First-principles data

bare Cu(111) surface relative to amorphous SiO2 with 4.1 OH nm⁻², initial uptake of bis(cyclopentadienyl)dimethylhafnium after the inhibitor (dimethylamino)trimethylsilane (100 Pa; a layer with a one-molecule gap in each cell wherever it stays), precursor at 10 Pa by transition-state theory on rev-vdW-DF2//r2SCAN+rVV10 (no better than guessing on published processes) (remark: this method missed its lab check on sticking probabilities; first steps on ideal surfaces, not a film's selectivity; one patch of a glass that a learned potential made; the limits are for a further step that takes 1 s or no time; the slab has a lower form; this approach missed its lab check on selectivity; uptake on Cu(111) may be too high; uptake on SiO2 is rough) -> lower bound on the orders of magnitude by which uptake is faster on Cu(111) than on SiO2 at 150 °C -1.4, lower bound on the orders of magnitude by which uptake is faster on Cu(111) than on SiO2 at 250 °C -1.3, upper estimate of log10 of the uptake rate on Cu(111) relative to SiO2 at 150 °C 4.2, upper estimate of log10 of the uptake rate on Cu(111) relative to SiO2 at 250 °C 3.5